Computed values

- V_O near the a-Al2O3/a-InGaZnO4 interface, 0.4 Å deep in the a-Al2O3 layer measured from interface 2, bonded to 2 Al and 2 In: TASK (remark: one site in one model; shallow levels aren't counted; includes a wider rearrangement of the stack; a lower structure may be missing) stable charge state q for any EF in the a-InGaZnO4 gap 2 e
- V_O near the a-SiO2/a-InGaZnO4 interface, a-InGaZnO4 side of interface 1, d = 3.3 Å: hybrid DFT (HSE06) (remark: one site in one model; shallow levels aren't counted; includes a wider rearrangement of the stack; a lower structure may be missing) stable charge state q for any EF in the a-InGaZnO4 gap 2 e
- Ga-site Sn near the a-HfO2/a-InGaZnO4 interface, site in the amorphous InGaZnO4 film, 3.3 Å off interface 1, CN = 4 (O): DFT (r2SCAN) (remark: one site in one model; shallow levels aren't counted; includes a wider rearrangement of the stack) stable charge state q for any EF in the a-InGaZnO4 gap 1 e